Simulation summary

HSE predicts that a germanium substitutional complexed with an oxygen substitutional (Ge$_\text{C}$–O$_\text{C}$) in cubic diamond (C) (charge -1, spin 1/2, about C1 symmetry, nucleus: C with 3 C at 1.47 to 1.55 Å and 1 Ge at 2.24 Å, 2.94 Å from the atom with the most spin) has a smallest-magnitude principal value of the ¹³C hyperfine tensor of 25.1 MHz, an intermediate-magnitude principal value of the ¹³C hyperfine tensor of 25.5 MHz, a ¹³C hyperfine tensor eigenvalue with the largest absolute value of 40.0 MHz and a core polarisation term of the ¹³C isotropic HFCC of -4.82 MHz. HSE predicts that antisite carbon on the silicon sublattice complexed with the carbon self-interstitial (C$_\text{Si}$–C$_\text{i}$) in 4H-SiC (4H polytype, charge +1, spin 1/2, on the quasi-cubic site of Si, about Cs symmetry, nucleus: C with 3 C at 1.40 to 1.52 Å, part of the defect and with the most spin) has a smallest-magnitude principal value of the ¹³C hyperfine tensor of 45.4 MHz, an intermediate-magnitude principal value of the ¹³C hyperfine tensor of 47.2 MHz, a ¹³C hyperfine tensor eigenvalue with the largest absolute value of 238 MHz and a core polarisation term of the ¹³C isotropic HFCC of -76.0 MHz.